DFT results

pair of bare Ru(0001) and, as its reference, amorphous HfO₂ with 6.7 OH/nm², initial uptake of MoO2Cl2 after the inhibitor (dimethylamino)trimethylsilane (100 Pa; a full layer wherever it stays), precursor gas at 10 Pa by transition-state theory on rev-vdW-DF2//r²SCAN+rVV10 (no better than guessing on published processes) (remark: this method missed its lab check on sticking probabilities; first steps on ideal surfaces, not a film's selectivity; one patch of a glass that a learned potential made; this approach missed its lab check on selectivity; uptake on Ru(0001) is rough) => log10 of the uptake selectivity for Ru(0001) over HfO₂ (ratio of rates) at 250 °C 2.7
otherwise hydrogen-terminated Si(110) surface, reaction Cl* + H* → HCl(g) (recombinative desorption) at two bonded surface atoms (Si-Cl and Ge-H), surface cell area 1.25 nm² by HSE06-D3(BJ)//r²SCAN+rVV10 with a ωB97M-V cluster correction (remark: not checked against measurements) => E_rxn to fully separated products 2.75 eV, E_rxn, adsorbed final state, no desorption 2.42 eV, ΔE_des of the gaseous product 0.33 eV
gas-phase reaction SbH2(NEt2) → SbH2(NHEt) + C2H4 by ωB97M-V//PBE0-D3(BJ) (remark: not checked against measurements) => Δ‡H at 298 K (one step) 262.1 kJ mol⁻¹, ΔG^‡ for one step at 298 K, 1 bar 262 kJ mol⁻¹, ΔG^‡ for one step at 500 K, 1 bar 262 kJ mol⁻¹, ΔG^‡ for one step at 700 K, 1 bar 262 kJ mol⁻¹
clean tungsten (110) surface, (cyclopentadienyl)tris(dimethylamido)zirconium adsorbed on a full inhibitor layer of aniline (bound by aniline → C6H6N* + ½ H2; 2.0 per nm²), less one molecule per cell,, lateral cell area 1.48 nm², under 10 Pa of gas by transition-state theory on r²SCAN+rVV10 (remark: not checked against measurements; with estimated vibrations) => log10(θ) at adsorption-desorption equilibrium for the intact molecule, 250 °C, reactions ignored -3.2